formula & space group & system & functional & remark & surface energy γ [J/m²] \\
\hline
CaSc$_4$Ni$_5$ & P4/mmm, tetragonal & (101) surface, 12.4 Å film & DFT-HSE06 & doubtful: it includes the strain energy of another functional's geometry & 1.62 \\
Nb2WCrC2 & P4mm & (110) surface, 11.1 Å film & DFT-PBEsol & - & 2.45 \\